{"formula": "Li3CuO3", "sg": "No. 136", "xc": "B3LYP", "calculated E_gap [eV]": 3.08, "experiment": "Li3CuO3 (phase not stated): band gap = 0.88 eV (298 K, n-type)"}
{"formula": "GeSi5", "sg": "No. 156", "case": "at 1 GPa", "xc": "DFT (PBEsol)", "calculated E_gap [eV]": 0.43}